MoN (Pnma); WC; density of states within about 0.4 eV of the Fermi level 0.412 states/eV per atom
TiV2W (Immm); HSE06; lowest optical phonon at the zone centre (negative if imaginary) 150.6 cm⁻¹
La3RuGa2Zn3 (P-62m); r2SCAN; elastic constant C33 110.6 GPa; elastic constant C44 44.73 GPa; Poisson's ratio (Hill average) 0.288; longitudinal speed of sound in a polycrystal 3.611 km/s; elastic Debye temperature 233.6 K
Al6GaP4As3 (R3m), -1.6% biaxial strain in the (0001) plane; PET-MAD-S 1.6 (machine-learned potential); volume 21 Å³ per atom
ordered In0.25Al0.75As0.5P0.5 (Pm), on the lattice of GaAl3As2P2; LAK (remark: doubtful); mean electron mass 0.35 electron masses
Hf3TiBi2As2 (P-3m1), P-3m1 order with 0% unlike pairs; vdW-DF3-opt1 (remark: doubtful: it includes the strain energy of another functional's geometry); energy relative to the P3m1 order 3.372 meV/atom
Al10RhCuNi8 (I4/mmm); PET-OMat-S (machine-learned potential); volume 12 Å³ per atom
MnNbO3 (R-3c), spins ferromagnetic; PBEsol; volume 11 Å³ per atom